Relaxed structures from a DFT study of amorphous Ni72Al18O10; melt-quenched, begun with parallel moments

They can include metastable forms, forms that only their symmetry keeps from distorting, and reference structures, such as a clean host or a free molecule. Many lattices were held, and may come from another functional. Learned potentials proposed many of the starting structures, and made any amorphous part.

A cell of the glass (25 Al, 101 Ni and 14 O atoms, net moment 27.3 μB), relaxed in PBEsol with its volume free:
140
Lattice="11.5347 0 0 0 11.5347 0 0 0 11.5347" pbc="T T T"
O 1.813 1.047 0.017
Ni 6.497 2.582 0.057
Ni 11.233 8.273 0.148
Ni 10.876 6.013 0.152
Al 3.528 1.348 0.293
O 0.67 3.486 0.636
O 9.334 10.395 0.574
O 0.752 9.805 0.713
Al 5.353 11.017 0.683
Ni 7.914 0.078 0.894
Ni 5.057 8.584 0.853
Al 10.989 11.01 0.908
Al 8.803 8.673 1.042
O 6.318 1.013 1.071
Ni 5.219 6.243 1.069
Ni 1.354 6.739 1.165
O 10.92 1.21 1.324
Ni 10.386 3.964 1.293
Ni 8.624 6.213 1.278
Al 1.083 1.913 1.459
O 3.893 0.04 1.595
Ni 8.08 3.845 1.643
O 2.935 2.311 1.78
Ni 3.157 5.162 1.79
Ni 5.796 4.167 1.915
Al 9.405 1.811 2.121
Ni 3.361 9.835 2.231
Ni 6.915 9.785 2.184
Ni 10.804 7.175 2.255
Ni 1.169 8.807 2.277
Al 3.398 7.415 2.399
Ni 6.674 7.435 2.424
Ni 0.77 4.724 2.544
O 1.422 0.616 2.737
Ni 6.277 1.976 2.7
O 10.822 10.594 2.804
Al 3.168 0.851 3.034
Ni 3.943 3.264 3.063
Ni 9.739 5.193 3.113
Ni 7.422 5.403 3.432
Ni 4.961 5.717 3.435
Ni 8.815 7.628 3.367
Ni 7.891 0.496 3.457
Ni 1.292 6.798 3.52
Ni 5.015 8.765 3.507
Al 9.289 10.176 3.647
Ni 10.752 3.115 3.741
Ni 8.221 3.097 3.98
Al 0.411 11.429 4
Ni 1.67 2.938 4.121
Ni 2.792 5.071 4.173
Ni 2.504 8.841 4.219
Al 5.933 10.969 4.167
Ni 5.846 3.585 4.371
Ni 11.522 8.92 4.355
Ni 7.254 9.039 4.445
Ni 4.762 1.446 4.564
Ni 10.644 6.759 4.651
Ni 3.697 10.734 4.796
Ni 9.46 1.299 5.008
Al 0.555 4.803 5.045
Al 6.207 7.007 4.983
Ni 3.709 7.062 5.062
Ni 9.648 4.59 5.346
Ni 6.921 1.53 5.476
Ni 0.148 1.789 5.453
Ni 3.668 3.291 5.484
Ni 2.552 1.133 5.607
Ni 9.404 8.787 5.565
Ni 7.314 4.699 5.709
Ni 8.483 6.691 5.679
Ni 1.208 7.386 5.708
Ni 4.996 8.968 5.83
Ni 1.452 10.173 5.82
Ni 8.108 10.901 5.786
Ni 4.929 5.211 5.987
Ni 10.569 10.943 6.064
Ni 2.483 5.539 6.554
Ni 5.817 11.024 6.642
Ni 1.62 3.177 6.683
Al 8.482 2.737 6.816
Ni 2.932 8.544 6.808
Ni 7.151 8.729 6.808
Ni 4.645 1.54 6.903
Al 10.897 6.301 6.959
Ni 11.324 8.82 6.961
Ni 6.068 3.433 7.166
Ni 10.941 3.873 7.161
Ni 3.426 10.856 7.178
Al 1.016 0.375 7.283
Ni 10.459 1.523 7.377
Ni 6.685 6.441 7.359
Ni 8.755 4.972 7.597
Ni 4.359 6.855 7.589
Al 3.675 3.89 7.787
Ni 9.086 9.597 7.761
Ni 9.016 7.333 7.943
Ni 8.726 0.3 7.979
Ni 6.7 1.325 8.003
Ni 1.377 7.163 8.039
Ni 2.801 1.491 8.237
Ni 5.105 9.101 8.203
Ni 1.554 9.679 8.378
Ni 1.147 4.777 8.565
Ni 10.912 10.719 8.594
Ni 0.59 2.389 8.723
Ni 6.966 10.507 8.689
Ni 5.494 4.986 8.931
Ni 9.7 3.239 9.058
Al 4.784 11.507 9.06
Ni 5.032 2.53 9.218
Ni 10.559 5.767 9.242
Ni 7.242 8.271 9.198
Al 10.951 8.322 9.24
Ni 3.157 5.759 9.335
Ni 3.194 8.175 9.279
Ni 7.338 3.383 9.383
Al 7.642 5.94 9.462
Ni 2.562 3.268 9.769
Al 10.018 1.085 9.869
Ni 5.248 7.134 9.936
Al 1.412 0.302 10.012
Ni 7.614 0.804 10.108
Ni 8.963 9.976 10.104
O 2.259 10.241 10.09
Ni 1.167 6.933 10.302
Al 11.433 3.787 10.524
O 11.222 11.48 10.549
Ni 9.205 7.382 10.565
O 4.482 0.185 10.788
O 4.123 2.778 10.932
Ni 9.089 4.769 10.886
Ni 6.827 9.667 11.049
Al 4.377 4.556 11.15
Ni 8.801 2.533 11.29
Ni 1.88 4.936 11.321
Ni 6.756 4.914 11.356
Ni 3.337 6.974 11.423
Ni 6.984 7.381 11.515
Al 2.259 9.108 11.475

A cell of the glass (25 Al, 101 Ni and 14 O atoms, net moment 30.5 μB), relaxed in PBEsol with its volume free:
140
Lattice="11.5154 0 0 0 11.5154 0 0 0 11.5154" pbc="T T T"
Ni 2.974 0.126 -0.001
Ni 3.503 5.148 0.235
Ni 4.251 9.709 0.439
Ni 4.106 7.348 0.732
Ni 8.555 10.063 0.739
Ni 10.187 0.403 0.76
O 7.843 8.235 1.04
Al 4.911 1.209 1.082
Ni 8.827 2.941 1.08
Ni 9.731 7.319 1.105
Ni 1.149 10.457 1.1
Al 11.344 2.788 1.324
Ni 7.833 0.731 1.356
Ni 1.888 6.52 1.367
Ni 5.739 5.303 1.456
Ni 11.26 5.396 1.542
Ni 6.53 3.028 1.596
Ni 1.838 4.082 1.585
Ni 4.149 3.43 1.654
Ni 2.378 1.721 1.809
Ni 0.265 8.254 1.84
Ni 5.917 10.739 1.925
Ni 8.425 5.231 1.96
Ni 2.628 8.787 2.048
Ni 10.463 10.153 2.288
Ni 3.404 11.007 2.36
Ni 0.341 0.623 2.493
O 6.926 6.25 2.64
Ni 9.562 1.477 2.823
Al 7.799 7.897 2.861
Ni 10.148 3.959 3.043
Al 3.523 5.784 2.97
Ni 6.617 1.169 3.225
O 6.476 9.203 3.198
O 9.033 9.249 3.246
Ni 4.348 1.599 3.342
Al 4.674 8.827 3.26
Ni 10.39 6.455 3.388
Ni 7.948 3.165 3.549
O 4.698 7.052 3.522
Ni 0.621 2.698 3.577
Ni 2.918 3.451 3.624
Ni 5.565 3.637 3.601
Ni 1.054 5.121 3.567
Ni 1.516 7.428 3.594
Al 1.264 10.111 3.678
Al 7.788 10.517 3.733
Ni 2.227 0.834 4.057
Ni 10.826 8.753 4.263
Al 6.07 6.202 4.38
Ni 10.477 11.459 4.357
Al 8.704 5.207 4.636
O 7.63 7.339 4.64
Al 4.183 11.237 4.8
Ni 8.207 1.163 4.918
Ni 10.121 2.429 4.906
O 4.35 9.448 4.944
Ni 4.263 4.572 5.206
Ni 5.918 1.931 5.345
Ni 10.896 4.537 5.259
Ni 0.147 6.662 5.347
Ni 2.395 6.025 5.421
Ni 1.603 3.639 5.526
O 7.764 9.882 5.532
Ni 0.645 1.307 5.62
Ni 6.889 4.094 5.592
Ni 9.417 7.261 5.608
Ni 3.536 2.264 5.653
Ni 1.543 8.433 5.661
O 5.425 0.162 6.028
O 5.553 7.23 5.964
Ni 0.275 10.405 6.04
Al 7.154 8.176 6.263
Al 9.544 9.628 6.251
Ni 2.442 0.121 6.514
Al 9.994 0.733 6.541
Al 4.433 8.737 6.592
Al 6.851 10.932 6.793
Al 8.966 3.653 7.009
Ni 11.292 2.921 7.063
Ni 5.202 3.583 7.093
Ni 0.774 5.146 7.111
Ni 7.72 5.861 7.125
Ni 7.652 1.755 7.224
Ni 3.067 4.541 7.198
Ni 10.09 5.749 7.235
O 6.045 9.328 7.216
Al 4.997 6.032 7.25
Ni 11.329 7.886 7.267
Ni 2.011 2.291 7.45
O 3.442 10.034 7.477
Ni 4.678 1.193 7.567
Ni 2.128 6.948 7.772
Al 1.669 9.629 7.82
O 4.058 7.521 7.902
Ni 8.967 7.943 7.916
Ni 0.489 0.394 7.975
Ni 8.754 11.157 8.223
Ni 10.747 9.785 8.508
Ni 9.873 1.731 8.588
Ni 3.704 2.904 8.912
Ni 6.403 4.948 8.897
Ni 6.653 0.435 9.015
Al 6.121 2.664 8.958
Ni 10.593 4.022 9.015
Al 4.116 10.772 9.042
Ni 1.728 4.284 9.065
Ni 0.008 6.1 9.134
Ni 7.12 7.241 9.245
Ni 6.592 9.536 9.203
Ni 2.497 0.912 9.315
Al 8.766 5.551 9.27
Ni 3.97 5.11 9.387
Ni 0.623 2.283 9.453
Ni 8.346 3.161 9.517
Ni 0.763 8.237 9.465
Al 3.967 7.625 9.74
O 4.633 9.288 9.874
Ni 10.768 0.063 10.007
Al 8.799 9.61 9.97
Ni 9.847 7.532 10.09
Ni 1.328 10.494 10.096
Ni 4.689 1.21 10.244
Ni 2.092 6.314 10.308
Ni 8.598 0.596 10.49
Ni 10.258 2.389 10.825
Ni 5.609 6.139 10.777
Ni 5.096 3.617 10.983
Ni 0.598 4.347 11.045
Ni 6.868 1.97 11.094
Ni 2.677 2.762 11.11
Ni 7.332 4.351 11.241
Al 6.464 11.038 11.165
Ni 9.777 4.831 11.314
Ni 10.914 9.4 11.308
Ni 7.962 6.518 11.374
Ni 0.127 6.913 11.361
Ni 2.028 8.529 11.371
Ni 0.857 1.084 11.475
Al 6.305 8.358 11.505

A cell of the glass (25 Al, 101 Ni and 14 O atoms, net moment 28.4 μB), relaxed in PBEsol with its volume free:
140
Lattice="11.5256 0 0 0 11.5256 0 0 0 11.5256" pbc="T T T"
Ni 6.342 7.004 0.435
Ni 3.138 8.568 0.466
Al 2.634 10.914 0.481
Ni 1.75 1.686 0.67
Ni 9.554 3.741 0.657
Ni 8.146 5.634 0.724
Ni 9.018 11.414 0.656
Al 6.295 0.106 0.905
Ni 6.314 4.317 0.926
Ni 7.84 2.214 0.973
Ni 0.867 8.858 1.142
O 6.325 9.833 1.146
Ni 4.059 1.137 1.226
Al 4.059 3.471 1.285
Ni 0.255 4.22 1.261
Ni 10.209 7.768 1.338
Al 10.639 1.659 1.434
Ni 4.478 5.942 1.406
Ni 0.58 6.479 1.461
Al 7.82 8.843 1.533
Ni 0.474 11.199 1.59
O 8.96 1.185 2.119
Ni 2.422 4.997 2.175
Ni 4.817 8.102 2.181
O 8.628 10.31 2.209
Ni 5.949 2.249 2.268
Ni 9.928 5.576 2.272
Ni 2.564 7.33 2.427
O 6.326 0.334 2.738
Ni 6.615 6.326 2.713
Ni 2.596 9.665 2.653
Ni 10.353 9.703 2.677
Ni 2.434 0.489 2.821
Al 1.514 2.88 2.815
Ni 7.923 4.249 2.896
Ni 10.476 3.423 3.045
Ni 5.385 4.333 3.167
O 7.614 8.016 3.184
Ni 0.334 7.961 3.324
Al 8.056 0.087 3.381
Al 4.756 11.128 3.406
Ni 3.827 2.345 3.469
Ni 0.45 5.267 3.541
Ni 0.014 1.262 3.599
O 5.258 9.363 3.562
Al 9.305 7.428 3.711
Al 0.721 10.502 3.88
Al 4.427 6.212 4.082
Ni 3.746 8.465 4.428
O 8.056 1.481 4.537
Ni 6.572 2.745 4.48
Ni 2.523 4.319 4.495
Ni 9.619 4.98 4.575
Al 6.663 8.782 4.609
O 7.475 10.375 4.569
Ni 2.078 6.617 4.686
Ni 1.964 1.544 4.903
Ni 9.803 2.31 4.97
Ni 10.332 11.48 5.046
Ni 0.321 3.476 5.095
Ni 7.414 6.066 5.099
Ni 2.754 10.776 5.147
Ni 11.111 6.781 5.174
Ni 10.564 9.124 5.197
O 4.869 11.332 5.223
Ni 4.593 3.626 5.313
Ni 1.458 8.756 5.315
Al 4.243 1.356 5.887
Ni 8.026 3.878 5.89
Ni 8.53 10.297 6.073
Ni 5.442 7.291 6.176
Ni 8.763 7.861 6.162
Al 7.96 1.311 6.333
Ni 0.604 10.725 6.331
Ni 3.657 5.457 6.368
Ni 4.564 9.63 6.358
Ni 2.53 3.118 6.526
Ni 0.264 1.725 6.615
Al 5.969 4.92 6.715
Ni 3.131 7.743 6.681
Al 1.216 5.278 6.822
Ni 6.204 11.285 6.805
Ni 6.1 2.582 6.926
O 11.081 6.059 7.04
Al 9.358 5.558 7.085
Ni 2.263 0.683 7.21
Ni 9.88 3.108 7.184
Al 0.177 7.9 7.225
Ni 9.932 0.527 7.268
Ni 6.866 8.96 7.294
O 1.689 6.965 7.605
Ni 10.239 9.836 7.618
Ni 7.291 6.613 7.706
Ni 2.346 9.836 7.753
Ni 3.921 2.072 8.188
Ni 7.747 4.16 8.239
Ni 4.206 11.233 8.179
Ni 8.018 10.984 8.276
Ni 4.863 6.141 8.45
Ni 4.715 8.492 8.361
O 1.326 4.441 8.459
Ni 3.34 4.343 8.617
Ni 0.457 11.265 8.579
Ni 8.405 1.92 8.665
O 10.744 8.149 8.744
Al 8.863 8.262 8.721
Al 6.052 1.218 8.826
Al 1.539 2.579 8.825
Ni 10.883 1.8 8.921
Ni 5.538 3.637 9.096
Ni 2.571 7.697 9.143
Ni 6.053 10.253 9.241
Ni 9.855 3.876 9.547
Ni 8.725 5.911 9.596
Ni 2.421 0.424 9.718
Ni 6.696 7.897 9.667
Ni 9.821 11.224 9.675
Al 0.463 5.001 9.947
Ni 3.544 9.752 9.952
Ni 6.512 5.551 10.113
O 1.176 6.681 10.14
Ni 1.222 9.847 10.384
Ni 7.491 0.598 10.477
Ni 3.553 2.43 10.497
Ni 7.678 3.491 10.517
Ni 4.479 7.193 10.528
Al 11.285 7.824 10.496
Ni 8.112 9.804 10.483
Ni 4.684 0.213 10.595
Ni 9.508 1.799 10.793
Ni 4.355 4.788 10.789
Ni 0.158 0.459 10.879
Ni 0.091 2.865 10.904
Ni 8.678 7.666 11.15
Ni 5.76 2.292 11.269
Al 5.421 9.224 11.274
Ni 10.29 5.805 11.404
Ni 2.147 3.972 11.455
Al 2.453 6.34 11.488
Ni 10.531 9.804 11.523
